1. Ca₂MnN₂ (space group I4/mmm, #139): r2SCAN+rVV10 calculated band gap 0.00 eV